First-principles data

the surface reaction H₂* + Cl* → HCl* + H* on the Al-terminated Al₃Ti(110) surface was studied in r2SCAN+rVV10//rev-vdW-DF2 (remark: not checked against measurements), where its ΔrE for separately adsorbed species equals 1.09 eV.